r2SCAN with spin–orbit coupling gives holes in BeZnGe2As4 in I-4 (remark: The undoped crystal's own electrons and holes change the coefficient by 10 μV/K or more up to 10¹⁸ per cm³ at 900 K, and the second set's often at heavier doping and lower temperature too. Those values hang on the gap, and on giving electrons and holes the same relaxation time. r2SCAN usually makes a gap too narrow. HSE06 gives these bands a gap of 1.20 eV) a highest power factor normalised by the relaxation time at 300 K of 8.4 ×10¹⁰ W/(m K² s), a highest power factor normalised by the relaxation time at 600 K of 30 ×10¹⁰ W/(m K² s) and a highest power factor normalised by the relaxation time at 900 K of 61 ×10¹⁰ W/(m K² s).
DFT-r2SCAN predicts that BaGe2P2 in P42mc (600 K) has a lattice contribution to the thermal conductivity of 1.1 W/m·K, a lattice thermal conductivity κ_pure of isotopically pure material of 1.1 W/m·K, a κ_lat (grain size 100 nm) of 0.80 W/m·K, a thermal diffusivity of the lattice of 0.69 mm²/s, an isochoric heat capacity per unit volume of 1.62 MJ/(m³ K) and a heat-capacity-weighted phonon–phonon linewidth in per cent of frequency of 4.0.